{"compound": "interstitial H in amorphous Al-Sn-Zn oxide (Al:Sn:Zn = 1:2:4)", "system": "mean over sites", "method": "DFT (r2SCAN)", "remark": "a learned potential made the glass; not checked against measurements; leaves out levels buried in the valence band, so may be too shallow; some of its traps are shallow in r2SCAN, and may ionise in a larger cell", "EKS − E_CBM of the filled defect level, charge -1, hydroxyl plus two trapped electrons [eV]": -0.65}
{"compound": "V_O defect in amorphous In-Sn-Zn oxide, In/Sn/Zn = 4/1/1", "system": "averaged over sites", "method": "HSE06 (relaxed in HSE06)", "remark": "a learned potential made the glass; probably too shallow; leaves out levels buried in the valence band, so may be too shallow; some of its traps are shallow in r2SCAN, and may ionise in a larger cell", "occupied defect Kohn–Sham eigenvalue relative to the CBM, charge 0 [eV]": -0.92}
{"compound": "an O vacancy in amorphous Sn-Zn oxide (Sn:Zn = 1:2)", "system": "mean over sites", "method": "DFT (r2SCAN)", "remark": "a learned potential made the glass; probably too shallow; leaves out levels buried in the valence band, so may be too shallow; some of its traps are shallow in r2SCAN, and may ionise in a larger cell", "occupied defect Kohn–Sham eigenvalue relative to the CBM, charge 0 [eV]": -0.70}
{"compound": "O vacancy holding one H in amorphous In-Al oxide (In:Al = 2:1)", "system": "averaged over sites", "method": "HSE06 (relaxed in HSE06)", "remark": "a learned potential made the glass; not checked against measurements; leaves out levels buried in the valence band, so may be too shallow; some of its traps are shallow in r2SCAN, and may ionise in a larger cell", "occupied defect Kohn–Sham eigenvalue relative to the CBM, charge -1 [eV]": -1.06}